| Crystal | Case | Functional | Remark | Result |
|---|---|---|---|---|
| TiN(111) covered by a complete O layer continuing the N sublattice, with H on one third of the O atoms | reaction O-H* + Ru(acac)2(CO)2 → O-Ru(acac)(CO)2* + Hacac (Ru(acac)2(CO)2 = bis(acetylacetonato)dicarbonylruthenium), 1.62 nm² periodic slab, gas held at 10 Pa | transition-state theory on r2SCAN+rVV10 | this method missed its lab check on sticking probabilities; from a constrained structure, not a true saddle; its electronic state is in doubt; with estimated vibrations | activation energy of the reaction from the adsorbed state, from the local Arrhenius slope at 250 °C 0.77 eV; lg(A/s⁻¹) for the forward reaction of the adsorbed reactant, T = 250 °C 11.1; decadic logarithm of the rate coefficient in s⁻¹ for reaction out of the adsorbed state at 250 °C 3.7; log10 of the reaction probability at 250 °C -8.3 |
| amorphous HfO2 with 6.7 OH per 100 Å² of surface | reaction O-[C6H12BO2]* + Hf(NMe2)4 → O-Hf(NMe2)3* + [C6H12BO2]NMe2 (Hf(NMe2)4 = tetrakis(dimethylamido)hafnium) at a full inhibitor layer of pinacolborane (bound by HBpin + H* → BC6H12O2* + H2; 3.3 per nm²), less one molecule per cell,, surface cell area 1.19 nm² | rev-vdW-DF2//r2SCAN+rVV10 | not checked against measurements; one patch of a glass that a learned potential made | E(adsorbed products) − E(separated reactants) 0.53 eV; energy of the separated products relative to the separated reactants 0.09 eV |
| bare Cu(100) | reaction Hf(NMe2)4 → Hf(NMe2)3* + NMe2* (Hf(NMe2)4 = tetrakis(dimethylamido)hafnium) at a full inhibitor layer of aniline (bound by aniline → C6H6N* + ½ H2; 3.9 per nm²), less one molecule per cell,, 1.01 nm² cell | r2SCAN+rVV10 | - | q_Bader of the reacting Hf atom at the transition state 2.42 e; q_Bader of the reacting N atom at the transition state -1.18 e |
| pristine W(110) | reaction [C11H26NSi]* + Hf(NMe2)4 → NMe2* + [C11H26NSi]Hf(NMe2)3* (Hf(NMe2)4 = tetrakis(dimethylamido)hafnium) at a full inhibitor layer of (dimethylamino)dimethyl(octyl)silane (bound by SiMe2(nOct)(NMe2) → SiC11H26N* + CH3*; 1.3 per nm²), surface cell area 1.48 nm² | optB88-vdW//r2SCAN+rVV10 | not checked against measurements; from a constrained structure, not a true saddle; its electronic state is in doubt | energy barrier with respect to the adsorbed state 2.87 eV |